Calculated properties

Task: estimate the HSE06 on r2SCAN geometries result for a Ga atom (bonded to 4 O at 1.82 to 1.85 Å) in low-density amorphous InGaZnO₄ (4.75 g/cm³) (defect-free, quenched sample 6) (remark: such values missed their lab check; a learned potential made the glass).
Answer: nuclear quadrupole coupling constant C_Q of ⁷¹Ga 10.4 MHz